DFT results

r2SCAN gives TaTiSi₂ (112̄0) (space group R3̄m, No. 166) (3.6 Å film) an electron work function of 4.44 eV.

HISS predicts that a free-standing 2D crystal of UO₂F₂ (space group R3̄m, No. 166) (1 layer) has a calculated lowest direct bandgap of 6.527 eV and a m_h* (harmonic average over directions) of 4.325 m₀.